Computed values

Crystal & Symmetry & Case & Functional & Magnetic ions' share of the states at the poorer edge of the gap by DMFT, taken as 0 if there is no gap or a wide band sets it [%] \\
\hline
Mn2FeB2 & I-4m2 & double counting: fixed, kelvin: 600 & r2SCAN+DMFT at 600 K with a fixed double counting & 0.00 \\